DFT results

| Formula | Symmetry | System | Functional | Remark | Result |
|---|---|---|---|---|---|
| CoSi2(111) without adsorbates, its outer trilayer consisting of one Co plane between two Si planes | - | C atom (bonded to 3 H and N; one of 6 alike) of intact adsorbed ZrCp(NMe2)3, coverage 0.91 per nm² | r²SCAN ΔSCF on r²SCAN+rVV10 geometries | its lab check passed, but had no case like this | C 1s core-level binding energy (CLBE, Fermi-level reference, aligned to one measured peak) 285.38 eV |
| bare C54-TiSi2(001) | - | tetrakis(dimethylamido)hafnium adsorbed on a full inhibitor layer of aniline (bound by aniline → C6H6N* + H*; 4.5 per nm²), 1.57 nm² cell, gas at 10 Pa | transition-state theory on rev-vdW-DF2//r²SCAN+rVV10 | not checked against measurements; the slab has a lower form; with estimated vibrations | log10 of the equilibrium site occupancy (fraction of sites) by the intact molecule at 250 °C, neglecting reactions -10.9 |
| aqueous equilibrium [MnCl3(H2O)2]⁻ + Cl⁻ ⇌ [MnCl4]²⁻ + 2 H2O | - | - | LC-ωPBE-D3(BJ)/SMD//B3LYP-D4 with no outer waters | the same calculation in ωB97M-V/SMD missed its lab check; the method's mean absolute error on like measurements is 8.8 log units | log10 of the complex formation constant at 25 °C 7.2 |
| AlN(0001) surface (3/4 ML NH2 + 1/4 ML NH3 atop Al) bearing N-MoO2Cl* formed from N-H* and MoO2Cl2 with release of HCl | - | reaction MoO2Cl* + H2 → MoHO2* + HCl, 1.00 nm² cell, gas at 10 Pa | transition-state theory on HSE06-D3(BJ)//r²SCAN+rVV10 | not checked against measurements; the polar slab has an unscreened field; the precursor's own reaction is doubtful; the reference surface relaxed to a lower form | activation energy for reaction out of the adsorbed state from the Arrhenius equation at 250 °C 1.45 eV; log10 of the forward rate constant from the adsorbed state (s⁻¹) at 250 °C -4.6; log10 γ (γ = reaction probability per collision) at 250 °C -17.1 |
| amorphous indium gallium zinc oxide with an atomic ratio of In:Ga:Zn = 1:3:2 | - | Ga atom (bonded to 5 O at 1.87 to 2.00 Å) (the lower in coupling of 2 such), defect-free, quenched sample 7 | DFT (r2SCAN) | such values missed their lab check; a learned potential made the glass | C_Q (e²qQ/h) of ⁷¹Ga -20.4 MHz; electric-field-gradient (EFG) asymmetry η 0.70 |
| the product complex of the gas-phase silylation Al(CH3)2Cl + Si2H6 → Al(SiH3)(CH3)Cl + SiH3CH3 | - | singlet | ωB97X-D3(BJ) | - | S − S(separated reactants) at 298 K and 1 bar -150.8 J/(mol K); d(Al–Si) of the additional bond between the reactants 3.11 Å; MBO of the extra Al–Si bond between the two reactants 0.14; d(Al–H) of the additional bond between the reactants 1.95 Å; MBO of the extra Al–H bond between the two reactants 0.20; Hirshfeld charge of the first reactant fragment -0.05 e |
| reaction chain-C6* → CCCCC* + C* on Ru/Si-terminated CsCl-type RuSi(110) | - | chain-C6: a chain of bare carbon atoms | rev-vdW-DF2 | this method missed its lab check; the surface itself rearranges; a much lower path may exist | activation barrier relative to the adsorbed reactant 2.03 eV |
| gas-phase dissociation SnH2(py)⁻ → SnH(py) + H⁻ | - | py: pyridine | ωB97M-V//ωB97X-D3(BJ) | not checked against measurements | ΔE of dissociation at 0 K 2.59 eV |
| gas-phase reaction TeH(NHtBu) → TeH + NHtBu | - | - | CCSD(T)//PBE0-D3(BJ) | not checked against measurements; spin-orbit coupling is treated only roughly | bond dissociation enthalpy (BDE) at 298 K 196.1 kJ/mol |
| O interstitial in low-density amorphous InGaZnO4 (4.75 g/cm³) | - | at a site where it rests at charge 0 as a peroxide ion, with O bonded to Ga at 1.90 Å, In at 2.28 Å, and O bonded to Zn at 2.15 Å, In at 2.25 Å, In at 2.26 Å | DD-PBE0 | a learned potential made the glass; not checked against measurements, and a related check on crystals missed; a single hole may be bound too weakly; one site in one model; includes a lasting rearrangement of the glass | U_eff -0.85 eV |
| ScPt2Si | Cmcm | r2SCAN structure, axes a < c < b | r²SCAN + Boltzmann transport with a constant mean free path | not checked against measurements | transverse orbital magnetoresistance Δρ/ρ at Bλ = 100 T nm (averaged over three axes) 0.72 %; transverse orbital magnetoresistance Δρ/ρ at Bλ = 1000 T nm (averaged over three axes) 23 %; longitudinal Lorentz-force magnetoresistance Δρ/ρ0 (three-axis mean, B × mean free path = 100 T nm) 0.25 %; longitudinal Lorentz-force magnetoresistance Δρ/ρ0 (three-axis mean, B × mean free path = 1000 T nm) 6.8 % |
| clean Mo(110) surface | - | reaction imidazole → N2C3H3* + H* (by N-H scission), 1.12 nm² cell, gas at 10 Pa | transition-state theory on rev-vdW-DF2//r²SCAN+rVV10 | this method missed its lab check on sticking probabilities; with estimated vibrations | log10 of net reaction events per site per second at 150 °C, disregarding competing reactions 3.8; log10 of net reaction events per site per second at 250 °C, disregarding competing reactions 4.4; log10 of net reaction events per site per second at 350 °C, disregarding competing reactions 4.4; log10 of net reaction events per site per second at 450 °C, disregarding competing reactions 4.4 |